Formula & Space group & System & Method & Remark & Result \\
\hline
tetragonal Nb5Mn4Co & P4/mmm, #123 & - & PBEsol & - & 589 nm reflectivity 67.01 %; real refractive index (589 nm) 4.746; Im(ñ) at 589 nm 4.952; real refractive index (193 nm) 0.799; Im(ñ) at 193 nm 2.844 \\
cubic MgZrIrCo & P-43m, #215 & - & MS2 & - & net magnetization 0.18 μB per atom \\
tetragonal UPTe & P4/nmm, #129 & - & SevenNet-l3i5 (machine-learned potential) & doubtful: it relaxed to a cell whose proportions differ from the given one's by over 8% & formation energy from the elements -0.70 eV per atom \\
CuInSTe & R3m & - & PBEsol+SOC & doubtful & average vF 3.333 10⁵ m/s \\
tetragonal Co3Ni4 & I4/mmm, #139 & - & MEAM (force field) & - & G_VRH 91.03 GPa; E_VRH 237.0 GPa; single-crystal elastic constant C11 340.8 GPa; single-crystal elastic constant C12 101.6 GPa; single-crystal elastic constant C13 156.2 GPa; single-crystal elastic constant C33 281.7 GPa \\
monoclinic Cu2PbSeS2 & Cc, #9 & - & SOGGA & - & formation energy from the elements -0.20 eV per atom \\
tetragonal Cs2ScAlF4Cl4 & I4/mmm, #139 & - & HSE06 & - & ρ 3.404 g/cm^3; ⟨dNN⟩ 2.304 Å; a-axis length 5.534 Å; unit-cell edge length c 17.70 Å; avg. NN distance at the Cs site (8 neighbors) 3.430 Å \\
hexagonal NbRuCo & P6_3/mmc, #194 & - & HSE06 & - & formation energy from the elements -0.11 eV per atom \\
D022 VNi3 & - & - & r2SCAN & - & density of states N(E) averaged over approximately EF ± 0.2 eV 0.610 states/eV per atom; average vF 2.922 10⁵ m/s \\
cubic MgZrCoIn & F-43m, #216 & fixed MgZrIrIn cell & rev-vdW-DF2+SOC & doubtful & net magnetization 0.00 μB per atom \\
Ag3VF7 & Cm & - & PET-OMat-S (machine-learned potential) & - & average volume per atom 15.4 A^3/atom \\
orthorhombic AuCuPdSn & Ama2, #40 & - & r2SCAN & - & formation energy from the elements -0.18 eV per atom \\